Calculated properties

molybdenum ditelluride, neutral vacancy on the Te sublattice in a sheet, in the tellurium-rich limit, using a cell of 36 atoms by DFT-LDA => formation energy 2.63 eV